| compound | symmetry | case | method | result | experimental value |
|---|---|---|---|---|---|
| Bi3SbTe6 | - | sheet | PBE | unit-cell parameter a 4.398 Å; lattice parameter b 7.626 Å; thickness d from the bottommost to the topmost atom 7.556 Å | - |
| H6AlO4Cl | C2/c | Se substituting for Cl, 1 in 4 | PBEsol | unit-cell parameter a 8.753 Å; lattice parameter b 12.99 Å; lattice parameter c 5.161 Å; average bond length at the dopant site (6 nearest neighbors) 2.271 Å; change in cell volume per atom 1.206 % | - |
| AlInN2 | No. 156 | Zn substituting for In (ZnIn) (site 2 of 2), 1 out of 8 | r²SCAN | unit-cell parameter a 3.284 Å; lattice parameter c 10.85 Å; average bond length at the dopant site (4 nearest neighbors) 2.021 Å; change in cell volume per atom -2.179 % | - |
| ZnHgTe2 | No. 160 | - | PBEsol | unit-cell parameter a 4.448 Å; lattice parameter c 21.85 Å; crystal density 6.937 g/cm^3; mean nearest-neighbor separation 2.681 Å; shortest interatomic distance 2.627 Å | - |
| hexagonal indium nitride | - | Pb substituting for In (PbIn), dopant: Pb, 25% | PBE | unit-cell parameter a 3.632 Å; lattice parameter c 5.960 Å; average bond length at the dopant site (4 nearest neighbors) 2.313 Å; change in cell volume per atom 5.968 % | - |
| Pt5PdGeSi5 | No. 99 | - | r²SCAN | unit-cell parameter a 3.448 Å; lattice parameter c 14.87 Å | - |
| Al2SeS | No. 160 | - | PBE+D3(BJ) | unit-cell parameter a 3.638 Å; lattice parameter c 23.95 Å | - |
| spinel manganese gallate | - | - | PBE | unit-cell parameter a 8.546 Å | a = 8.435 Å (spinel, X-ray diffraction) |
| InTaScC | No. 187 | - | PBE | unit-cell parameter a 3.234 Å; lattice parameter c 14.83 Å | - |
| K4ZnAs2 | R-3m | Al substituting for Zn, 1 in 4 | PBEsol | unit-cell parameter a 5.722 Å; lattice parameter c 26.77 Å; average bond length at the dopant site (2 nearest neighbors) 2.310 Å; change in cell volume per atom 1.825 % | - |
| AgCoY2Sb2 | No. 160 | Mg substituting for Ag (MgAg), 1 out of 4 | PBEsol | unit-cell parameter a 4.561 Å; lattice parameter c 22.46 Å; average bond length at the dopant site (8 nearest neighbors) 2.915 Å; change in cell volume per atom 1.062 % | - |
| Al4CuAu | No. 67 | - | PBEsol | unit-cell parameter a 5.186 Å; lattice parameter b 8.562 Å; lattice parameter c 8.684 Å; crystal density 6.346 g/cm^3; mean nearest-neighbor separation 2.583 Å; avg. distance from Au to its 10 NNs 2.699 Å | - |
| hexagonal GST-147 | - | Bi substituting for Sb (BiSb) (site 2 of 2), 1 out of 16 | rVV10 | unit-cell parameter a 4.382 Å; lattice parameter c 23.97 Å; average bond length at the dopant site (6 nearest neighbors) 3.193 Å; change in cell volume per atom 0.281 % | - |
| Ge8SSe7 | No. 6 | - | rev-vdW-DF2 | unit-cell parameter a 4.392 Å; lattice parameter b 7.728 Å; lattice parameter c 10.98 Å; conventional unit-cell parameter β 90.19 deg | - |
| WPBr | No. 160 | - | PBE+D3(BJ) | unit-cell parameter a 3.214 Å; lattice parameter c 18.49 Å; crystal density 8.877 g/cm^3; mean nearest-neighbor separation 2.496 Å; average spacing between neighboring layers 6.163 Å | - |
| ZrTi2N3 | No. 139 | Nb substituting for Ti (NbTi), 1 out of 10 | PBEsol | unit-cell parameter a 3.085 Å; lattice parameter c 13.05 Å; average bond length at the dopant site (6 nearest neighbors) 2.216 Å; change in cell volume per atom 0.640 % | - |
| SnGeSi6 | No. 111 | - | PBE | unit-cell parameter a 5.645 Å; lattice parameter c 5.654 Å | - |
| Ga2InSb3 | No. 156 | - | PBE | unit-cell parameter a 4.500 Å; lattice parameter c 11.02 Å | - |
| MnCo4Ni3 | P-4m2 | Fe substituting for Co (site 3 of 3), 25% Fe | PBEsol | unit-cell parameter a 3.510 Å; lattice parameter c 6.915 Å; average bond length at the dopant site (12 nearest neighbors) 2.457 Å; change in cell volume per atom 0.422 % | - |
| SnSi3C2Ge2 | No. 25 | Bi substituting for Ge (BiGe) (2-fold site), doped with 25% bismuth, biaxially strained by +3% in the ordered crystal's own (001) plane | PBEsol | unit-cell parameter a 3.222 Å; lattice parameter b 8.071 Å; lattice parameter c 5.497 Å; average bond length at the dopant site (2 nearest neighbors) 2.707 Å; change in cell volume per atom 4.209 % | - |
| antifluorite Rb2S | Fm-3m | I substituting for S, 12.5% I | PBEsol | unit-cell parameter a 7.818 Å; average bond length at the dopant site (8 nearest neighbors) 3.660 Å; change in cell volume per atom 6.093 % | - |
| Hg2SeTe | No. 160 | - | r²SCAN | unit-cell parameter a 4.516 Å; lattice parameter c 22.15 Å | - |
| L12 TiPt3 | Pm-3m | Zn substituting for Pt, 1 in 24 | PBEsol | unit-cell parameter a 3.895 Å; average bond length at the dopant site (12 nearest neighbors) 2.748 Å; change in cell volume per atom -0.212 % | - |
| Ta2YLaO8 | No. 3 | W substituting for Ta (WTa) (site 1 of 2), 1 out of 4 | PBE | unit-cell parameter a 5.244 Å; lattice parameter b 5.680 Å; lattice parameter c 5.403 Å; average bond length at the dopant site (6 nearest neighbors) 2.026 Å; change in cell volume per atom -0.320 % | - |